According to optB88-vdW//r2SCAN+rVV10, the reaction [C5H7O2]* + MoO2Cl2 → Cl* + [C5H7O2]MoO2Cl at a full inhibitor layer of acetylacetone (enol) (bound by Hacac + NH2* → C5H7O2* + NH3; 3.4 per nm²), less one molecule per cell, on amorphous Si3N4 with 4.3 NH2 and 4.3 NH per nm² (1.16 nm² cell) (remark: not checked against measurements; its edge-sharing tetrahedra may be unusually reactive; one patch of a glass that a learned potential made; the slab has a lower form) has a ΔE_TS (vs. separated reactants) of 1.52 eV, a transition-state energy relative to the adsorbed state of 2.58 eV, a ΔE_r for forming the adsorbed products from the non-interacting reactants of -0.17 eV and an overall reaction energy, separated reactants to separated products of 0.18 eV. At the r2SCAN-D4//PBE0-D3(BJ) level, the gas-phase reaction LaCl3(SMe2) → LaCl3 + Me2S (remark: not checked against measurements) shows a bond strength as the dissociation enthalpy at T = 298 K of 98.6 kJ/mol. At the r2SCAN with spin–orbit coupling + Boltzmann transport with a constant mean free path level, Au4Ca5 in P2_1/c (r2SCAN-relaxed structure, c < a < b) (remark: not checked against measurements) shows a [ρ(B) − ρ(0)]/ρ(0) (orbital, B ⊥ J, mean of three axes, Bλ = 100 T nm) of 3.7 %, a [ρ(B) − ρ(0)]/ρ(0) (orbital, B ⊥ J, mean of three axes, Bλ = 1000 T nm) of 79 %, a longitudinal orbital magnetoresistance Δρ/ρ at Bℓ = 100 T nm, averaged over three axes of 1.8 % and a longitudinal orbital magnetoresistance Δρ/ρ at Bℓ = 1000 T nm, averaged over three axes of 26 %. According to r2SCAN on HSE06 geometries, a Ga vacancy neighboring H at an interstitial site (V_Ga–H_i) in ZnGaInO4 in P2/m (Ga and Zn ordered in rows, charge -1, spin 1/2, about C1 symmetry, nucleus: H with 1 O at 0.98 Å, part of the defect, 2.71 Å from the atom with the most spin) (remark: this charge is never the stable one) has a ¹H isotropic hyperfine coupling constant of 0.10 MHz, a ¹H dipolar hyperfine coupling T (A∥ = a_iso + 2T) of 2.31 MHz and a spin density integrated over the atom's Voronoi cell of -0.002 electrons. According to r2SCAN molecular dynamics, the recoil ejection of O from the surface of bare α-MoO3(010) (outermost O atom with 1 O-Mo bond to the surface, 7.439 eV recoil along the outward surface normal, 1.29 nm² cell, 0 K, single trajectory) has a rise in potential energy 6.2 fs into the simulation of 3.05 eV, a rise in potential energy 14.95 fs into the simulation of 5.25 eV, a rise in potential energy 28.15 fs into the simulation of 6.31 eV and a rise in potential energy 45.93 fs into the simulation of 6.61 eV. At the PBEsol on HSE06 geometries level, a Si vacancy (V_Si) in zircon-type HfSiO4 (charge +1, spin 3/2, about Cs symmetry, nucleus: Hf with 8 O at 2.11 to 2.22 Å, 4.63 Å from the atom with the most spin) (remark: this charge is never the stable one; a lower, rearranged state exists; the state is in doubt; the ground state is unsure; the isotropic part lacks core polarization) shows an isotropic hyperfine coupling constant of ¹⁷⁷Hf of -4.35 MHz and a ¹⁷⁷Hf dipolar HFC A_dip (A∥ = A_iso + 2A_dip) of -0.24 MHz. At the r2SCAN-D4//ωB97X-D3(BJ) level, dissociative electron ionisation of isolated InH2(OH) (products: InH2, OH⁺, 2 e⁻) (remark: not checked against measurements) shows a thermochemical threshold at 0 K of 16.80 eV. According to PBEsol, the (201) twin boundary in monoclinic HfO2 (remark: not checked against measurements) has a grain boundary energy of 1.522 J/m². According to ωB97M-V//ωB97X-D3(BJ), the gas-phase oxidative addition Ir(C2H4)Cp + H2 → IrH2(C2H4)Cp (remark: this method missed its lab check on transition metals' reaction enthalpies) has a heat of reaction ΔH at 298 K of -184.4 kJ/mol, a reaction free energy ΔG at 100 °C and 1 bar of -137.2 kJ/mol, a reaction free energy ΔG at 200 °C and 1 bar of -124.0 kJ/mol, a reaction free energy ΔG at 300 °C and 1 bar of -110.6 kJ/mol and a reaction free energy ΔG at 400 °C and 1 bar of -97.0 kJ/mol. At the r2SCAN ΔSCF on r2SCAN+rVV10 geometries level, a surface W atom (bonded to 10 W, and to N and C of the adsorbate; 0.1 Å above the adsorbate-free surface's top heavy atom) beside reacted Zr(NMe2)4 (split into C8H23N4Zr (on W) and H (on W)) on pristine W(110) (θ = 0.88 nm⁻²) (remark: its lab check passed, but had no case like this; other products may be lower) shows a W 4f7/2 binding energy (referenced to the Fermi level, calibrated to one measured line) of 31.42 eV, a tungsten 4f7/2 core-electron binding energy shift (ΔCEBE) from the same level in the substrate of 0.03 eV, an initial-state contribution to the substrate-referenced tungsten 4f7/2 binding-energy shift of 0.19 eV and a W 4f7/2 final-state shift vs. the substrate line of -0.16 eV. According to rev-vdW-DF2, H2* on Si-terminated C54-TiSi2(111) has a H–H bond length in the adsorbate of 0.75 Å. According to PBEsol, the band of the N-H stretch of hydrogen-bonded NH bonded to Al and Hf (one mode per cell) at the reacting site after the step N-H* + HfCl4 → N-HfCl3* + HCl on AlN(10-10), with one NH2 on each top Al and one H on each top N (0.9 nm² cell) (remark: not checked against measurements; the product may have lower forms) has an I_IR per cell (E ⊥ surface) of 16 km/mol. At the HSE06 level, Al-site Ge neighboring an O vacancy (Ge_Al–V_O) in corundum (Al2O3) (charge -2, spin 1/2, about C1 symmetry, nucleus: Ge with 2 O at 2.13 to 2.41 Å and 2 Al at 2.34 to 2.36 Å, part of the defect and with the most spin) shows a spin density integrated over the atom's Voronoi cell of 0.512 electrons, a PAW-sphere s spin population of the atom of 0.124 electrons and an integrated p spin density inside the atomic PAW sphere of 0.263 electrons. At the HSE06 ΔSCF on r2SCAN+rVV10 geometries level, a Br atom (bonded to Si of the surface; one of 2 alike) of reacted Br2 (split into 2 × Br (on Si)) on pristine p(2×2)-reconstructed Si(100) with buckled dimers (θ = 0.85 nm⁻²) (remark: not checked against measurements; other products may be lower) shows a ΔE_B(Br 3d5/2) relative to Br-bound Br in Br2 gas of -3.36 eV. At the PBE0-D3(BJ)//ωB97X-D3(BJ) level, the gas-phase dissociation CH2FCHF2 → CHF2CH2 + F (parent molecule: 1,1,2-trifluoroethane) (remark: not checked against measurements) shows a dissociation energy at 0 K of 4.62 eV. According to r2SCAN+rVV10, the reaction Si-C + HF → Si-F + H-C of one molecule with one Si-C bond in a-SiCN:H (39 at.% H, Si36N22C28H54) (single representative site, Si-C length 1.89 Å, attacked Si coordination 3 N + 1 C, leaving C coordination 2 H + 2 Si, angles at C of 107, 110 and 115 deg to the bond, intact molecule beside it) (remark: the glass is a bond-switching model) has a Bader charge on the attacked Si atom of 2.99 e, a QTAIM charge of the leaving C atom of -1.43 e, a partial charge (Bader) on the molecule's F of -0.80 e and a Bader charge on the transferred H atom of 0.71 e. At the RPBE on r2SCAN geometries level, vacancy-mediated Cu diffusion in TaN in P-6m2 (substituting for Ta, as a complex with a vacant Ta site) (remark: the same calculation in r2SCAN missed its lab check) shows a diffusion activation energy at constant vacancy concentration of 2.26 eV. At the r2SCAN+rVV10 level, antipolar orthorhombic (Pbca) HfO2 with Zr on 25% of the cation sites, with the dopants filling adjacent cation planes in turn, normal to the polar phase's c axis (variable-cell relaxation to zero stress, Hf24Zr8O64 supercell) shows a theoretical bandgap energy (counting any defect levels) of 4.58 eV. At the optB88-vdW//rev-vdW-DF2 level, CH3CNHCH(ads) → CH3CNHC(ads) + H(ads) on the Ru(10-15) surface (remark: not checked against measurements) shows a reaction energy E_rxn, non-interacting separate adsorbates of -0.64 eV. According to HISS, an O vacancy near the interface of amorphous HfO2 on amorphous In2O3 (2.4 Å into the amorphous In2O3 from interface 1, total charge +2, reaction: H in the O vacancy + H on a nearby anion → the vacancy + H2) (remark: one path at one site in one model; an end point may not be fully relaxed; may include a change elsewhere in the stack; the reactants have a lower arrangement; not checked against measurements) has an E_TS − E_IS of 1.45 eV and a ΔE_rxn of 1.04 eV. According to r2SCAN-D4//ωB97X-D3(BJ), the gas-phase dissociative electron attachment e⁻ + Hguan → CH3CHNHC(N(CH3)2)NCH(CH3)2 + CH3⁻ (parent molecule: N,N'-diisopropyl-N'',N''-dimethylguanidine) (remark: not checked against measurements) has a thermochemical threshold at 0 K of 3.22 eV. At the one-shot HSE06 on r2SCAN+rVV10 orbitals and geometries level, a freestanding Hf0.5Zr0.5O2 membrane with (-101) faces and 8 cation layers, derived from the monoclinic P21/c polymorph (Hf and Zr alternating from plane to plane, clean and uncapped) (remark: not checked against measurements) shows a γ_surf (mean of both faces) of 1.41 J/m² and an energy measured from that of the bulk P21/c monoclinic structure of 386.6 meV per cation. According to optB88-vdW//rev-vdW-DF2, SiHF(ads) → SiF(ads) + H(ads) on the Rh(111) surface (remark: the same calculation in rev-vdW-DF2 missed its lab check; the saddle is mainly another motion than the bond's breaking) has an E_TS − E_IS, with the adsorbed reactant as initial state of 0.02 eV. According to optB88-vdW//rev-vdW-DF2, CH3Cl/CoSi2(110) with mixed Co/Si termination (remark: the same calculation in rev-vdW-DF2 missed its lab check on binding energies) has a Gibbs adsorption energy within the harmonic approximation at 200 °C and 10 Pa of 0.51 eV, a Gibbs adsorption energy within the harmonic approximation at 300 °C and 10 Pa of 0.72 eV and a Gibbs adsorption energy within the harmonic approximation at 400 °C and 10 Pa of 0.94 eV.